Computed values

low-density non-crystalline InGaZnO4 (mass density 5.24 g/cm³), In atom (with a share of the trapped electrons; neighbours O at 2.11, 2.15 and 2.17 Å; nearest metal Ga at 2.61 Å; 3.44 Å from the defect) at an O vacancy holding one H (charge -1; as H on metal; the missing O was bonded to 2 Ga and 1 Zn; nearest metals Ga at 1.7 Å, Ga at 1.8 Å, Zn at 3.1 Å, Zn at 3.3 Å and In at 3.4 Å) by DFT (r2SCAN) (remark: a learned potential made the glass; metals trap two of the electrons, and in HSE06 such forms are almost never as stable as charge +1) -> additional s electron count in the atom's sphere compared with its defect-free value 0.12